Calculated properties

Measurements on the (110) surface of GaAs (F-43m) find a surface energy of 0.86 J/m² (zinc-blende, (110) face). The (110) surface of zinc-blende GaAs in F-43m (10.0 Å film) was studied in PBE (remark: doubtful: it includes the strain energy of another functional's geometry), where its surface energy γ equals 0.61 J/m2.

PaC$_{2}$(001) surface in I4/mmm (thickness t = 9.1 Å) was studied in LDA (remark: doubtful: it includes the strain energy of another functional's geometry), where its surface energy γ equals 1.90 J/m2.

The (010) surface of HfZr2N3 in Immm (4.5 Å film) was studied in PBEsol, where its surface energy γ equals 1.68 J/m2.

Within PBEsol, AgBiS$_{2}$(11$\bar{2}$0) surface in R$\bar{3}$m (thickness t = 4.1 Å) is found to have a surface energy γ of 0.18 J/m2.

SnCdTe$_{2}$(11$\bar{2}$0) surface in R$\bar{3}$m (thickness t = 4.4 Å) was studied in PET-OMat-S (machine-learned potential), where its surface energy γ equals 0.08 J/m2.

The (11-20) surface of SrAgAs in P63/mmc (4.4 Å film) was studied in PBE (remark: doubtful: it includes the strain energy of another functional's geometry), where its surface energy γ equals 0.72 J/m2.

ordered NiGe$_{0.5}$Si$_{0.5}$(110) surface in Pmm2 (thickness t = 6.9 Å) was studied in PBEsol (remark: doubtful: it includes the strain energy of another functional's geometry), where its surface energy γ equals 1.19 J/m2.

Within PBEsol, the (10-10) surface of HfZrC2 in R-3m (5.7 Å film) is found to have a surface energy γ of 4.04 J/m2.